First-principles data

| crystal | case | method | remark | result |
|---|---|---|---|---|
| bare α-Al2O3(0001) | ordered monolayer of the thiol C10H5F17S (R-SH → RS* + H*, R = 1H,1H,2H,2H-perfluorodecyl, H* on a surface anion) | r2SCAN+rVV10 on rev-vdW-DF2 geometries | not checked against measurements; a small difference, which magnifies errors; at one density or more, a surface atom has sunk, which raises the work function, and another form may be as low | reaction energy per added molecule (on going from 2.04 to 2.56 per nm², negative if favourable) -2.4 eV |
| pristine (110) facet of W | ordered monolayer of the phosphonic acid C11H25O4P (R-PO(OH)2 → RPO3H* + ½ H2, R = 11-hydroxyundecyl) | optB88-vdW on rev-vdW-DF2 geometries | not checked against measurements; a small difference, which magnifies errors | reaction energy per added molecule (on going from 3.54 to 4.04 per nm², negative if favourable) -3.9 eV; reaction energy per added molecule (on going from 4.04 to 4.72 per nm², negative if favourable) -5.3 eV |
| pristine TiN(100) | inhibitor layer of butanoic acid (bound by nPrCOOH → C4H7O2* + ½ H2), surface cell area 1.78 nm² | rev-vdW-DF2//r2SCAN+rVV10 | r2SCAN+rVV10 missed its lab check on layers' densities and losses; its electronic state is in doubt | reaction energy per added molecule (from 3.9 to 4.5 per nm²) -2.27 eV; reaction energy per added molecule (from 4.5 to 5 per nm²) -2.31 eV; reaction energy per added molecule (from 5 to 5.6 per nm²) -1.82 eV; reaction energy per added molecule (from 5.6 to 6.2 per nm²) 0.92 eV |
| bare Cu(111) | ordered monolayer of the phosphonic acid C12H11O3P (R-PO(OH)2 → RPO3H* + ½ H2, R = biphenyl-4-yl) | BEEF-vdW on rev-vdW-DF2 geometries | not checked against measurements; a small difference, which magnifies errors | reaction energy per added molecule (on going from 3.64 to 4.55 per nm², negative if favourable) -0.6 eV; reaction energy per added molecule (on going from 4.55 to 5.21 per nm², negative if favourable) 7.2 eV |